formula	symmetry	system	method	remark	result
RhNi₄	I4/m, tetragonal	-	PBEsol	-	volume 11.1 Å³ per atom
SrMgAu₅	I4̄m2, tetragonal	(100) surface, t_film = 10.7 Å	HSE06	-	work function 4.26 eV
Sr₂Ca₂Bi₂S	I4/mmm, tetragonal	-	HSE12	-	calculated band gap 1.40 eV
Sr₂Cu	Pnma, orthorhombic	(010) surface, t_film = 6.4 Å	HSE06	-	calculated band gap 0.00 eV
BaMgPdAl	R3m, rhombohedral	(112̄0) surface, t_film = 6.7 Å	r²SCAN+SOC	-	work function 2.96 eV
BaAlBO₃F₂	P6̄2c, hexagonal	tin-on-aluminum substitution, on 1 of 6 sublattice sites	PBEsol	-	net spin moment of the cell 1 μB; largest spin moment on one atom 0.182 μB
Ag₄Al₇	C2/m, monoclinic	-	LDA	-	density of states within about 0.4 eV of the Fermi level 0.316 states/eV per atom
Ge₃Se₄	C2/m, monoclinic	(010) surface, t_film = 3.7 Å	r²SCAN+SOC	doubtful: it includes the strain energy of another functional's geometry	surface energy 0.17 J/m²
TiTa₂NbC₄	P4mm, tetragonal	(110) surface, t_film = 8.8 Å	HSEsol	doubtful: it includes the strain energy of another functional's geometry	surface energy 1.84 J/m²
BaGa₂Se₂Te₂	Cccm, orthorhombic	neutral barium vacancy, 42-atom simulation cell	HSE06	-	calculated widest gap near the Fermi level 1.766 eV
K₂MgSnTe₄	I4̄2m, tetragonal	(100) surface, t_film = 17.1 Å	PBEsol+D3(BJ)	-	calculated smallest direct gap 1.193 eV
hcp Co	-	substitutional zirconium impurity, on 1 of 36 sublattice sites	r²SCAN+rVV10	-	density of states within about 0.4 eV of the Fermi level 0.850 states/eV per atom; spin polarisation near the Fermi level -66.74 %; largest spin moment on one atom 1.903 μB